Compound & Symmetry & Functional & Computed min. direct gap [eV] \\
\hline
K4CdP2 & R-3m & r2SCAN+rVV10 & 1.24 \\
selenium(IV) oxide & P2$_{1}$2$_{1}$2$_{1}$ & r2SCAN+rVV10 & 3.54 \\